Calculated properties

We ran r2SCAN meta-GGA on Li4Mo3O8 in R3m, #160 and found that its magnetic moment per atom is 0.00 μB/atom.
We ran r²SCAN+U on TlFe3O6 in P312, #149 and found that its magnetic moment per atom is 0.00 μB/atom.
We ran r2SCAN meta-GGA on Mn2NH in P4/mmm, #123 and found that its magnetic moment per atom is 0.05 μB/atom.
We ran r²SCAN+rVV10 on Ti4CBi2 in Pmma and found that its magnetic moment per atom is 0.00 μB/atom.
When Fe2CrVO6 in R3, #146 is calculated with r2SCAN meta-GGA, the magnetic moment per atom is 0.50 μB/atom.
We ran r²SCAN+rVV10 on Cs3LaBi2 in Ibam and found that its magnetic moment per atom is 0.00 μB/atom.
We ran HSE06 hybrid DFT on CsLiCl2 in P4/nmm, #129 and found that its magnetic moment per atom is 0.00 μB/atom.
We ran DFT (PBEsol) on NaFeS2 in I-42d and found that its magnetic moment per atom is 0.00 μB/atom.